[hybrid DFT (HSE06)] Rb2NiAs2 (space group Cmcm): calculated smallest direct gap = 1.572 eV
[N12-SX] PtTeCl2 (space group P-1), 2D sheet, 4 layers: calculated smallest direct gap = 1.946 eV
[DFT (PBEsol)] sodium bifluoride (space group Pnnm), (001) facet, 6.9 Å film: calculated smallest direct gap = 6.680 eV
[hybrid DFT (HSE06)] Pb2SO4F2 (space group C2/c), (001) surface, 4.1 Å film: calculated smallest direct gap = 6.016 eV
[DFT (LDA)] CdZn3Se2Te2 (space group P3m1), (11-20) surface, 4.2 Å film: calculated smallest direct gap = 2.597 eV
[DFT (PBEsol)] strontium titanate (space group P21/m), (010) facet, 3.8 Å film: calculated smallest direct gap = 3.688 eV; vs experimental value: bulk SrTiO3 (cubic perovskite): smallest direct gap = 3.75 eV (298 K, Gamma-Gamma)
[DFT (PBEsol)] ordered Hg0.2Zn0.8Te (space group R3m): calculated smallest direct gap = 0.417 eV
[HSE03] GeSi5 (space group P21/m): calculated smallest direct gap = 1.102 eV
[HSEsol] MgPb6S7 (space group C2/m), (001) surface, 9.1 Å film: calculated smallest direct gap = 1.944 eV
[hybrid DFT (HSE06)] B5P2AsSb2 (space group R3m): calculated smallest direct gap = 2.060 eV
[HISS] ordered In0.5Ga0.5N, film with its surfaces parallel to the (100) planes, about 8 Å thick ({11-20} on the underlying hexagonal axes), with Y for the outermost In: calculated smallest direct gap = 2.558 eV
[vdW-DF2] ZnBi2O6 (space group P-31m), (11-20) facet, 8.2 Å film: calculated smallest direct gap = 0.874 eV; vs experimental value: bulk ZnBi2O6 (P42/mnm): optical gap = 1.7 eV (diffuse reflectance)
[r2SCAN+SOC] Cu2CdSiS4 (space group I-42m), (100) facet, 13.5 Å film: calculated smallest direct gap = 1.080 eV; vs experimental value: bulk Cu2CdSiS4 (orthorhombic, Pmn21): band gap = 2.45 eV
[r2SCAN-L] LaCuO3 (space group Ama2): calculated smallest direct gap = 1.201 eV
[HSE06@PBE] ordered Sn0.5Ge0.5S0.5Se0.5 (space group P21/m): calculated smallest direct gap = 1.536 eV
[hybrid DFT (HSE06)] ordered Mg0.4Zn0.6S0.8Se0.2 (space group I-4m2): calculated smallest direct gap = 3.472 eV
[hybrid DFT (HSE06)] RbNaTeBr6 (space group P312), (11-20) surface, 11.0 Å film: calculated smallest direct gap = 1.680 eV
[hybrid DFT (HSE06)] ordered MgS0.5Se0.5 (space group Pmmn): calculated smallest direct gap = 2.928 eV
[HISS] CsNaTe (space group P4/nmm), (100) facet, 13.1 Å film: calculated smallest direct gap = 2.764 eV
[HISS+SOC] AuSnInSe3 (space group Cmcm): calculated smallest direct gap = 1.219 eV, hole mass (harmonic mean over directions) = 0.354 m_e
[HISS] ordered LaAs0.5Sb0.5 (space group P63/mmc), (11-20) facet, 4.4 Å film: calculated smallest direct gap = 1.305 eV
[r2SCAN+D3(BJ)-ATM] CsTlCu2Cl4 (space group I222), (100) facet, 14.7 Å film: calculated smallest direct gap = 2.970 eV
[DFT (r2SCAN)] RbLiCd3O4 (space group Cm): calculated smallest direct gap = 1.224 eV
[HSEsol] MgBe2P2 (space group P-3m1), (11-20) facet, 9.1 Å film: calculated smallest direct gap = 1.772 eV